gaseous TaF4(OH2), name: aquatetrafluorotantalum by ωB97M-V//ωB97X-D3(BJ) (remark: not checked against measurements) → adiabatic ionization energy 6.64 eV
2H-WSe2 [P63/mmc], interstitial Co by r²SCAN+rVV10 with HSE06 band edges (remark: a lower state may be missing) → highest stable charge 1 e, lowest stable charge -1 e